Within ωB97M-V//ωB97X-D3(BJ), I⁻ production by DEA to gas-phase WOI with WO as the neutral fragment (remark: not checked against measurements; a ground state's spin is unsure) is found to have a thermochemical onset at 0 K of 0.01 eV.